Calculated properties

Compound  Theory  Remark  Harmonic-oscillator adsorption free energy at 10 Pa, 200 °C [eV]  Harmonic-oscillator adsorption free energy at 10 Pa, 300 °C [eV]  Harmonic-oscillator adsorption free energy at 10 Pa, 400 °C [eV]
AlClI$_{2}$ adsorbed on the Al/Co-terminated CoAl(110) surface  r2SCAN+rVV10//rev-vdW-DF2  the same calculation in rev-vdW-DF2 missed its lab check on binding energies; an adsorbate has partly split; some starts fell apart, so it may be short-lived; the slab's lower magnetic state isn't used  -2.50  -2.22  -1.95